crystal  symmetry  case  functional  remark  result
ScAl  Pm-3m, no. 221  Pt atom occupying an Al lattice site (Pt_Al), chemical potentials bounded by the elemental phases or spontaneous vacancy formation, competing compounds not considered  optB86b-vdW on r2SCAN geometries  not checked against measurements  solution energy (Sc-rich, Pt from bulk Pt) -2.22 eV; solution energy (Al-rich, Pt from bulk Pt) -1.27 eV
gaseous HfCp(NMe2)3  -  name: (cyclopentadienyl)tris(dimethylamido)hafnium  binary-encounter-Bethe (BEB) theory on G0W0 levels//ωB97X-D3(BJ)  not checked against measurements  electron-impact ionization rate coefficient (Maxwellian electrons, kT = 2 eV) 2.1e-15 m³/s; electron-impact ionization rate coefficient (Maxwellian electrons, kT = 3 eV) 1.3e-14 m³/s; electron-impact ionization rate coefficient (Maxwellian electrons, kT = 5 eV) 7.1e-14 m³/s; electron-impact ionization rate coefficient (Maxwellian electrons, kT = 10 eV) 3.3e-13 m³/s
gaseous Te(NCO)2  -  name: bis(isocyanato)tellurium  binary-encounter-Bethe (BEB) theory on G0W0 levels//ωB97X-D3(BJ)  not checked against measurements  electron-impact ionization rate coefficient (Maxwellian electrons, kT = 2 eV) 4.3e-16 m³/s; electron-impact ionization rate coefficient (Maxwellian electrons, kT = 3 eV) 3e-15 m³/s; electron-impact ionization rate coefficient (Maxwellian electrons, kT = 5 eV) 1.8e-14 m³/s; electron-impact ionization rate coefficient (Maxwellian electrons, kT = 10 eV) 9.2e-14 m³/s
the reaction AlHI2* → AlI2* + H* on Al-terminated NiAl(100)  -  -  RPBE//rev-vdW-DF2  -  activation barrier from the adsorbed reactant 0.17 eV; energy of the transition state relative to the gas-phase reactant -1.80 eV
third TS in the Si-Ge bond-breaking reaction between HF2⁻(aq) and the SiGe model cluster SiH2(GeH3)-GeH3  -  4 further explicit waters, etchant at 1 mol/L, associative path; at this point: Si-F forms and 2 H transfers  ωB97M-V/SMD//B3LYP-D4  -  intrinsic atomic orbital charge on the central Si 0.93 e; intrinsic atomic orbital charge on the leaving Ge -0.40 e; Si-F Wiberg bond order (forming bond) 0.17
amorphous Hf2Si2O5N2  -  reaction Si-N + HCl → Si-Cl + H-N of one molecule with one Si-N bond, at one 1.72 Å bond picked as typical, with the attacked Si bonded to 2 O and 2 N, and the leaving N to 3 Si at angles of 109° and 128° to the bond  r2SCAN+rVV10  barely checked against measurements; a learned potential made the glass; other bonds change too; probably about 0.2 eV too low, to judge by coupled cluster on molecules; the search is unsure in glasses with a metal; the attacked bond doesn't fully break  transition-state energy (relative to the free gas and the empty glass) 2.05 eV
fluorine-on-oxygen substitutional defect in amorphous indium-gallium-zinc oxide (In:Ga:Zn molar ratio of 1:1:4)  -  O site, original bond lengths 1.82 Å (Ga), 1.89 Å (Zn), 1.92 Å (Zn)  DD-PBE0  a learned potential made the glass; not checked against measurements; one site in one model  Fermi level, counted upwards from the conduction band minimum, at which the ion takes two electrons and parts into a neutral O vacancy and a distant ion (charge +1) 0.07 eV
InAl3P4  P-43m  S on P's site, an ordered alloy  r2SCAN with HSE06 band edges + a hydrogenic model with r2SCAN's band mass  the host's gap may be too narrow; this method missed its lab check  transition level above valence band (+1/0) 2.32 eV; transition level below conduction band (+1/0) 0.08 eV
clean GaN(10-10)  -  recoil ejection of N from the surface, 9.16 eV N recoil perpendicular to and away from the surface, site 0.91 Å below the outermost atom, 4 N–Ga surface bonds, cell area 0.99 nm², 0 K, one run  r2SCAN molecular dynamics  -  magnetic moment within the N's atomic spheres (at 55.15 fs) 1.71 μB; magnetic moment within the N's atomic spheres (at 74.76 fs) 1.82 μB; magnetic moment within the N's atomic spheres (at 97.22 fs) 1.88 μB
a Si dangling bond (backed by two O and one Si) near the interface of SiO2 on Si(111)  -  1.4 Å into the amorphous SiO2 from interface 1, total charge 0, reaction: Si• + HF → Si-F + H  HSE06  one path at one site in one model; the released atom ends up bonded, not free; not checked against measurements  energy of the initial state relative to the neutral dangling bond alone and HF in the gas -0.05 eV; energy of the transition state relative to the neutral dangling bond alone and HF in the gas 0.11 eV
bare (010) β-Ga2O3  -  C atom (in C4H10Ga; bonded to 3 H and C; 2.4 Å above the adsorbate-free surface's top heavy atom) of reacted GaEt3 (split into C4H10Ga (on O) and C2H5 (on Ga)), 0.73 nm⁻² coverage  PBEsol ΔSCF on r2SCAN+rVV10 geometries  its lab check passed, but had no case like this; the surface is metastable, as it has a lower form; other products may be lower  core-level C 1s binding energy (from the vacuum level of the adsorbate-free surface, calibrated to one measured line) 290.08 eV
cassiterite (tin dioxide)  -  Al atom occupying a Sn lattice site adjacent to an In atom occupying a Sn lattice site (Al_Sn–In_Sn), charge state -1, total spin 1/2, point group approx. Cs  DD-PBE0 on HSE06 geometries  -  net spin on all the Al atoms -0.01 electrons; net spin on all the In atoms 0.00 electrons; net spin on all the O atoms 1.02 electrons; net spin on all the Sn atoms -0.01 electrons
4H-SiC  P63mc  Ga on Si's site next to interstitial H, 4H polytype, charge -1, spin 1/2, on the quasi-cubic site of Si, about Cs symmetry, nucleus: C with 3 Si at 1.85 to 1.87 Å, 1 Ga at 2.01 Å and 1 H at 2.07 Å, 2.07 Å from the atom with the most spin, mean of 2 alike  HSE06  this charge is never the stable one  principal ¹³C hyperfine value (smallest in size) 24.5 MHz; principal ¹³C hyperfine value (middle in size) 24.6 MHz; principal ¹³C hyperfine value (largest in size) 38.8 MHz; core-polarization part of the isotropic ¹³C hyperfine coupling -3.90 MHz
bare GaP(110)  -  reaction GaCl(g) → GaCl* (adsorption of a growth species), 1.25 nm² supercell  rev-vdW-DF2//r2SCAN+rVV10  not checked against measurements  adsorption energy (negative if bound) -1.30 eV
Ti on Al sites at the coincidence-matched interface of N-terminated wurtzite AlN(000-1) with NiAl(110)  -  0.93 nm² of interface per solute atom, surface cell ratio 8:11, relative rotation 12.4°, residual AlN strain 3.7% / -2.7%  r2SCAN  not checked against measurements; an idealized interface, with no sites tried inside the AlN; the conductor would break within itself first  free-surface segregation energy from a substitutional site in bulk NiAl (negative if bound) (solute on the NiAl fracture surface) -0.30 eV
cubic Y2O3  Ia-3  Sn on Y's site, charge 0, spin 1/2, on the Y site with 6 O at a mean 2.28 Å, about S6 symmetry, nucleus: Y with 6 O at 2.28 to 2.29 Å, 5.3 Å from the atom with the most spin, mean of 6 alike  DD-PBE0 on HSE06 geometries  this charge is never the stable one; the isotropic part lacks core polarization  isotropic ⁸⁹Y hyperfine coupling a -1.72 MHz; axial ⁸⁹Y hyperfine coupling b (A∥ = a + 2b) -0.05 MHz
Si0.5Ge0.5(100)-p(2×2) (clean, asymmetric-dimer model)  -  O atom (bonded to C, and to Si of the surface) of intact adsorbed HCOOH, 0.82 nm⁻² coverage  r2SCAN ΔSCF on r2SCAN+rVV10 geometries  not checked against measurements; one random arrangement of the alloy; less sure, as electrons probably drifted into a level that the hole pulls down  core-level O 1s binding-energy shift (relative to O bonded to C in gaseous HCOOH) -0.16 eV; final-state (screening) part of the O 1s shift (relative to O bonded to C in gaseous HCOOH) -3.11 eV
clean Mo(110) surface  -  band of the rock of NH2 bonded to Mo and N (mixed with the twist of NH2 bonded to Mo and N; bend of NH bonded to two Mo and N; one mode per cell) at the reacting site after the step N2H4 → NHNH2* + H* (N2H4 dissociates at a bond to H), cell area 1.1 nm²  r2SCAN+rVV10  such values missed their lab check in r2SCAN+rVV10; the product may have lower forms  harmonic wavenumber 573 cm-1; harmonic wavenumber with D in place of H 424 cm-1
Ir(CH2CHCH2)3* → Ir(CH2CHCH2)2(CH2CHCH)* + H* on Ir(111) already carrying 7.4 × 10¹⁴ O adatoms/cm²  -  surface cell area 1.61 nm²  optB88-vdW//rev-vdW-DF2  the same calculation in rev-vdW-DF2 missed its lab check on clean surfaces' barriers; the barrier may be too low, as DFT didn't follow the whole path; the clean surface was searched harder than the layer; it binds differently on the clean surface  energy of the transition state less that on the clean surface, both relative to the gas 0.66 eV
baddeleyite-type hafnium oxide  -  Sn atom occupying a Hf lattice site adjacent to a Ti atom occupying a Hf lattice site (Sn_Hf–Ti_Hf), charge -1, spin 1/2, about C1 symmetry, nucleus: O with 3 Hf at 2.11 to 2.22 Å and 1 Ti at 2.19 Å, 2.19 Å from the atom with the most spin  HSE06  -  principal ¹⁷O hyperfine value (smallest in size) -2.05 MHz; principal ¹⁷O hyperfine value (middle in size) 2.72 MHz; principal ¹⁷O hyperfine value (largest in size) 3.55 MHz; core-polarization part of the isotropic ¹⁷O hyperfine coupling 0.16 MHz
PH3 on Al/Cu-terminated η2-CuAl(001) (axis setting b < c < a)  -  -  RPBE//rev-vdW-DF2  the same calculation in rev-vdW-DF2 missed its lab check on binding energies  harmonic free energy of adsorption at 10 Pa (200 °C) 0.84 eV; harmonic free energy of adsorption at 10 Pa (300 °C) 1.05 eV; harmonic free energy of adsorption at 10 Pa (400 °C) 1.26 eV
MgO (magnesium oxide)  -  Li atom occupying a Mg lattice site adjacent to a Li atom occupying a Mg lattice site (Li_Mg–Li_Mg), charge -1, spin 1/2, about C2v symmetry, nucleus: Mg with 6 O at 2.04 to 2.13 Å, 2.1 Å from the atom with the most spin, mean of 2 alike  PBEsol on HSE06 geometries  HSE06, which gave the structure, may spread the hole too far  net spin on the atom (in its Voronoi cell) 0.001 electrons
H-covered 4H-SiC(11-20)  -  neutral N atom on Si's site, 1.07 nm² surface cell  r2SCAN+rVV10  the dopant has lost some of that site's bonds  Bader charge of the N atom (in the fifth atomic layer) -0.73 e
gas-phase reaction WCl4F2 + HF → WCl3F3 + HCl  -  -  transition-state theory with Eckart tunneling on ωB97M-V//ωB97X-D3(BJ)  this method missed its lab check on rates  log10 of the rate constant in cm³ molecule⁻¹ s⁻¹ (100 °C, high-pressure limit) -21.9; log10 of the rate constant in cm³ molecule⁻¹ s⁻¹ (200 °C, high-pressure limit) -20.0; log10 of the rate constant in cm³ molecule⁻¹ s⁻¹ (300 °C, high-pressure limit) -18.8; log10 of the rate constant in cm³ molecule⁻¹ s⁻¹ (400 °C, high-pressure limit) -17.9